Simulation summary

## Ge₂Na₄Se₅ (P-1, No. 2), neutral vacancy on the Se sublattice
r²SCAN+rVV10 results
ΔM_tot per vacancy: 0.00 Bohr magnetons

## Li2HfWO6 (Pc), neutral O vacancy
r2SCAN meta-GGA results
ΔM_tot per vacancy: 0.00 Bohr magnetons

## K₄Ni₃O₆ (P1, No. 1), neutral vacancy on the Ni sublattice
r²SCAN+U results
ΔM_tot per vacancy: 0.00 Bohr magnetons

## CuCd2GaTe4 (I-4), neutral Te vacancy
r²SCANh results
ΔM_tot per vacancy: 0.00 Bohr magnetons

## Al₂CaPt (Cmcm, No. 63), neutral vacancy on the Al sublattice
r2SCAN meta-GGA results
ΔM_tot per vacancy: 0.00 Bohr magnetons

## Zr4C3N (R-3m), neutral N vacancy
r2SCAN meta-GGA results
ΔM_tot per vacancy: 0.00 Bohr magnetons

## ThTaN3 (Pnma), neutral Ta vacancy
r2SCAN meta-GGA results
ΔM_tot per vacancy: 1 Bohr magnetons

## NiO (nickel oxide) (Fm-3m, No. 225), neutral vacancy on the Ni sublattice
r²SCAN+U results
ΔM_tot per vacancy: 0.00 Bohr magnetons

## Ag₂BeGeS₄ (I-4, No. 82), neutral vacancy on the S sublattice
r2SCAN meta-GGA results
ΔM_tot per vacancy: 0.00 Bohr magnetons

## O₅Sc₂Ti (Cmc2₁, No. 36), neutral vacancy on the Sc sublattice
r2SCAN meta-GGA results
ΔM_tot per vacancy: 1 Bohr magnetons

## GeO₄Ti (Cmmm, No. 65), neutral vacancy on the O sublattice
r2SCAN meta-GGA results
remark: unsure
ΔM_tot per vacancy: 0.00 Bohr magnetons

## NSc₂Zn (Cmcm, No. 63), neutral vacancy on the Zn sublattice
r2SCAN meta-GGA results
ΔM_tot per vacancy: 0.89 Bohr magnetons